Calculated properties

[HSE] Al₂SiO₅/GaN(0001) interface, added Cl atom (bonded to 1 O at 1.62 Å and 1 Ga at 2.40 Å with an angle of 94°; 1.2 Å into the amorphous Al2SiO5 from the interface at the Ga face (0001) of GaN) at a Ga dangling bond (backed by three N) with added Cl (charge +2; at the interface at the Ga face (0001) of GaN) in a stack (remark: one small model of the interface; includes a wider rearrangement of the stack; atoms move off their sites): q_IAO(Cl) in the ground state = 0.52 e